## Fe4Rh2GaSi (space group P-4m2)
r2SCAN meta-GGA results
λ_dip (reflectance): 440 nm
reflectance at the dip minimum: 45 %

## Ti3NiIr2GaAl2 (space group Amm2)
r2SCAN meta-GGA results
λ_dip (reflectance): 400 nm
reflectance at the dip minimum: 49 %

## CaHf2Zr3N6 (space group C2/m)
r2SCAN meta-GGA results
λ_dip (reflectance): 440 nm
reflectance at the dip minimum: 6 %

## Sc6In2BO (space group Fm-3m)
r2SCAN meta-GGA results
λ_dip (reflectance): 650 nm
reflectance at the dip minimum: 45 %

## Cu3S2 (space group Cm)
r2SCAN meta-GGA results
λ_dip (reflectance): 680 nm
reflectance at the dip minimum: 6 %

## K6HgO2 (space group P-31m)
r2SCAN+rVV10 results
λ_dip (reflectance): 740 nm
reflectance at the dip minimum: 16 %

## SrCaMg4 (space group F-43m)
r2SCAN meta-GGA results
λ_dip (reflectance): 440 nm
reflectance at the dip minimum: 49 %

## La2PtCu5 (space group Cmcm)
r2SCAN meta-GGA results
λ_dip (reflectance): 520 nm
reflectance at the dip minimum: 46 %

## AuZn2 (space group Cmcm)
r2SCAN meta-GGA results
λ_dip (reflectance): 550 nm
reflectance at the dip minimum: 60 %

## Y2Zn3Ga (space group Pmm2)
r2SCAN meta-GGA results
λ_dip (reflectance): 400 nm
reflectance at the dip minimum: 33 %

## Y6Ag5Al (space group Cmmm)
r2SCAN meta-GGA results
λ_dip (reflectance): 390 nm
reflectance at the dip minimum: 34 %

## CuZn (space group C2/m)
r2SCAN meta-GGA results
λ_dip (reflectance): 420 nm
reflectance at the dip minimum: 49 %

## Hf4BTe5 (space group C2/m)
r2SCAN+rVV10 results
λ_dip (reflectance): 400 nm
reflectance at the dip minimum: 31 %

## NpPo (space group R-3m)
r2SCAN+rVV10 results
λ_dip (reflectance): 430 nm
reflectance at the dip minimum: 23 %

## Ba2PdSe (space group Cmcm)
r2SCAN+rVV10 results
λ_dip (reflectance): 400 nm
reflectance at the dip minimum: 24 %

## NpOsPN (space group P4/nmm)
r2SCAN meta-GGA results
λ_dip (reflectance): 460 nm
reflectance at the dip minimum: 35 %

## Nb2RuB2 (space group P4/mbm)
r2SCAN meta-GGA results
λ_dip (reflectance): 510 nm
reflectance at the dip minimum: 48 %

## AuZn5Ga2 (space group Cm)
r2SCAN meta-GGA results
λ_dip (reflectance): 600 nm
reflectance at the dip minimum: 68 %

## Au2NiAl (space group P4/mmm)
r2SCAN meta-GGA results
λ_dip (reflectance): 670 nm
reflectance at the dip minimum: 49 %

## SrRh6Sb4 (space group P-6m2)
r2SCAN meta-GGA results
λ_dip (reflectance): 670 nm
reflectance at the dip minimum: 49 %

## ScTi2Pd9 (space group P4/mmm)
r2SCAN meta-GGA results
λ_dip (reflectance): 480 nm
reflectance at the dip minimum: 56 %

## Mg9InBi2 (space group P4/mmm)
r2SCAN meta-GGA results
λ_dip (reflectance): 700 nm
reflectance at the dip minimum: 68 %

## Mn2CoB2 (space group Cmmm)
r2SCAN meta-GGA results
λ_dip (reflectance): 420 nm
reflectance at the dip minimum: 47 %

## Sr2PdPt3Bi4 (space group P-4m2)
r2SCAN+rVV10 results
λ_dip (reflectance): 480 nm
reflectance at the dip minimum: 36 %